Task: estimate the r²SCAN+rVV10//rev-vdW-DF2 result for the reaction Rh(EtCp)* + H* → Rh* + EtCpH* on Rh(211) (EtCpH: 1-ethylcyclopentadiene) (remark: this method puts whole depositions too far uphill; the slab's lower magnetic state isn't used).
Answer: reaction energy (each species adsorbed separately) 0.52 eV

Q: What does DFT-LDA give for Hf0.5Zr0.5O2:Ti (Pca2₁, Ti on 6.25% of cation sites) ((001) layer biaxially strained by +2%, one Hf15Zr15Ti2O64 quasirandom cell, no configurational averaging) (remark: not checked against measurements)?
A: The theoretical band gap (counting any defect levels) is 3.03 eV.

Q: What does transition-state theory on HSE06-D3(BJ)//r²SCAN+rVV10 give for the reaction [C6H5S]* + MoO2Cl2 → Cl* + [C6H5S]MoO2Cl at a full inhibitor layer of benzenethiol (bound by PhSH + OH* → C6H5S* + H2O; 2.7 per nm²) on a-Al2O3 (7.2 OH/nm²) (cell footprint 1.11 nm², gas pressure set to 10 Pa) (remark: not checked against measurements; one patch of a glass that a learned potential made; the slab has a lower form; with estimated vibrations)?
A: The Arrhenius activation energy of desorption of the gaseous product (400 °C) is 1.39 eV and the log10 of the rate constant of desorption of the gaseous product in s⁻¹ (400 °C) is 7.9.

Q: What does r²SCAN molecular dynamics give for one impact of a neutral 5 eV H atom on pristine copper (111) surface (incident along the normal, on a line that passes 0.71 Å from Cu at the top and 1.90 Å from Cu at the top, slab at 0 K) (remark: the total energy wasn't well conserved; the error in the total energy is over a tenth of the energy lost; one trajectory, not a mean; leaves out the loss to the electrons, which may be larger)?
A: The kinetic energy of the atoms that stay (at the run's end, after 84 fs) is 0.15 eV, the gain in potential energy (at the run's end, after 84 fs) is 0.18 eV and the energy carried off by the damping that stands for the surrounding solid (at the run's end, after 84 fs) is 0.01 eV.

Task: estimate the transition-state theory on rev-vdW-DF2//r²SCAN+rVV10 result for methylsilane adsorbed on Si0.5Ge0.5(100)-p(2×2) (bare surface, buckled dimers) (cell footprint 1.22 nm², gas pressure set to 10 Pa) (remark: not checked against measurements; one random arrangement of the alloy).
Answer: log10 of the equilibrium fractional coverage by the intact molecule, ignoring reactions (250 °C) -7.2

Q: What does TASK on r²SCAN geometries give for Si3Ge (P-4m2) with Ga on 2.08% of the Ge sites (2.5×10²⁰ cm⁻³) (ordered alloy, periodic array of neutral dopants, at the undoped r2SCAN lattice, no spin-orbit coupling) (remark: not checked against measurements)?
A: The shift of the valence band edge on doping (aligned at the host's cores) is 0.062 eV, the spectral weight kept by the valence band edge is 94 %, the share of the valence band edge on Ga is 2.6 %, the shift of the conduction band edge on doping (aligned at the host's cores) is 0.025 eV, the spectral weight kept by the conduction band edge is 99 % and the share of the conduction band edge on Ga is 0.6 %.

Task: estimate the HSE result for wurtzite AlN with Gd on 8.33% of the cation sites (stress-free, one quasi-random Al44Gd4N48 cell) (remark: the same calculation in r2SCAN+rVV10 missed its lab check).
Answer: optical permittivity perpendicular to c 4.41 and optical permittivity along c 4.57

Q: What does DD-RSH-CAM give for interstitial Ni in monoclinic HfO2 [P21/c] (remark: a lower state may be missing; a further charge may be stable; the carriers may be the host's own; a charge may not be stable; this method missed its lab check)?
A: The highest stable charge is 4 e.

Q: What does r²SCAN+rVV10 give for a single Ru adatom on θ-TaN(0001), with a full layer of NH in the places of the next N (remark: this method missed its lab check on metal adatoms; the adatom is metastable, as it's lower once it enters or rearranges the surface; it has partly or wholly broken a bond of the surface; the program warned about an electronic state; the slab's magnetism may be an artefact; an idealized termination)?
A: The adsorption energy from the free atom (negative if bound) is -3.137 eV.

Task: estimate the RPBE result for substitutional Ni on the Al sublattice paired with a single Al vacancy in Al3Ni [Pnma] (remark: the same calculation in r2SCAN missed its lab check on diffusion in compounds; its lowest form is Ni vacancy plus 2 × Ni on Al's site; a lower path may exist).
Answer: migration barrier (along a) 0.97 eV, activation energy of diffusion, formation plus migration (along a, stoichiometric crystal at 300 °C) 3.09 eV, migration barrier counted from the lowest metastable state on its path (along a) 0.82 eV, migration barrier (along b) 1.02 eV, activation energy of diffusion, formation plus migration (along b, stoichiometric crystal at 300 °C) 3.14 eV and migration barrier counted from the lowest metastable state on its path (along b) 0.90 eV

Q: What does ωB97M-V//PBE0-D3(BJ) give for gaseous TaEt2?
A: The energy of the quartet relative to the doublet is 32.2 kJ/mol.

Q: What does r²SCAN+rVV10 give for (cyclopentadienyl)trimethoxohafnium adsorbed on clean (0001) surface of cobalt (0.84 nm² of surface per supercell) (remark: crowded by its periodic images)?
A: The shortest distance from the molecule's Hf to the surface's Co is 2.64 Å, the shortest distance from the molecule's O to the surface's Co is 1.98 Å, the elongation of the molecule's most stretched Hf-O bond on adsorption is 16 % and the net Bader charge of the adsorbed molecule is -0.20 e.

Task: estimate the harmonic transition-state theory on rev-vdW-DF2 result for the reaction Mo(PhEt)2* → Mo(cyclo[C(CHCH3)CHCHCHCHCH])(PhEt)* + H* on Mo(110) precovered with 9.1 O per nm² (1.75 nm² cell, PhEt: ethylbenzene) (remark: this method missed its lab check on clean surfaces' barriers).
Answer: log10 of the backward rate constant in s⁻¹ (300 °C, per site at unit coverages) -7.1

Task: estimate the DD-PBE0 on HSE06 geometries result for a P–vacancy defect pair (P_C–v_C) in 4H-carborundum [P6_3mc] (4H polytype, charge +2, spin 1/2, on the quasi-cubic site of C and the quasi-cubic site of C, about C1 symmetry, nucleus: C with 4 Si at 1.87 to 1.90 Å, 4.96 Å from the atom with the most spin, mean of 2 alike).
Answer: isotropic ¹³C hyperfine coupling a 22.9 MHz, axial ¹³C hyperfine coupling b (A∥ = a + 2b) 3.35 MHz and net spin on the atom (in its Voronoi cell) 0.033 electrons

Task: estimate the GGA-PBEsol result for nitrogen interstitial at the coincident-site interface joining NiAl(110) to the O-terminated α-quartz-type SiO2(0001) face (1.74 nm² of interface per solute atom, surface cell ratio 15:8, relative rotation 30°, residual SiO2 strain 2.9% / 0.8%) (remark: the same calculation in r2SCAN missed its lab check; an idealized interface, with no sites tried inside the SiO2; the partner has distorted; the fracture surfaces are metastable; the conductor would break within itself first; the bare oxygen-rich face may have a lower form).
Answer: Rice-Wang change in the work of separation per solute atom (negative if embrittling) (solute on the NiAl fracture surface) -0.12 eV

Q: What does r²SCAN-D4//ωB97X-D3(BJ) give for the gas-phase electron-impact dissociative ionization e + S(O)H → SH⁺ + O + 2e (remark: not checked against measurements)?
A: The thermochemical threshold energy at 0 K is 14.75 eV.